First-principles data

dissociation of adsorbed Si<sub>2</sub>H<sub>6</sub> into 2 adsorbed SiH<sub>3</sub> on Mo(321) at a Br precoverage of 6.3 nm⁻², surface cell area 1.11 nm² by harmonic transition-state theory on rev-vdW-DF2 (remark: this method missed its lab check on clean surfaces' barriers; an adsorbed state may be short-lived; it may split as it lands; the barrier may be far too high, as the path may not begin at the reactant's lowest pose; the layer rearranges into a higher form than its reference, and a lower one may exist; only an estimate, as no saddle converged) -> log10(k<sub>1</sub>/s⁻¹), forward step, T = 200 °C 3.9, log10(k<sub>1</sub>/s⁻¹), forward step, T = 300 °C 5.5, log10(k<sub>1</sub>/s⁻¹), forward step, T = 400 °C 6.7